| Crystal | System | Functional | Remark | Result |
|---|---|---|---|---|
| transition state of the gas-phase oxidative addition Rh(C2H4)2(acac) + HF → RhH(C2H4)2(acac)F | singlet path; acac: acetylacetonate | ωB97X-D3(BJ) | - | F-H distance (breaking bond) 1.45 Å; Mayer bond index of the breaking F···H bond 0.26; forming Rh–F bond length 2.12 Å; Rh–F Mayer bond order (forming bond) 0.42; forming Rh–H bond length 1.54 Å; Rh–H Mayer bond order (forming bond) 0.63 |
| adsorbate-free Mo(110) | W atom (in Cl3OW; bonded to O and 3 Cl, and to 2 Mo of the surface) of reacted WOCl4 (split into Cl3OW (on Mo) and Cl (on Mo)), coverage = 0.89/nm2 | r²SCAN ΔSCF on r²SCAN+rVV10 geometries | not checked against measurements; other products may be lower; less sure for a transition metal in a compound | ΔBE(W 4f7/2) vs. W bonded to O and 4 Cl in WOCl₄(g) (adsorbate-free surface work function added) -6.20 eV; initial-state part of the W 4f7/2 shift (relative to W bonded to O and 4 Cl in gaseous WOCl4, after adding the adsorbate-free surface's work function) -2.79 eV; final-state (screening) part of the W 4f7/2 shift (relative to W bonded to O and 4 Cl in gaseous WOCl4, after adding the adsorbate-free surface's work function) -3.41 eV |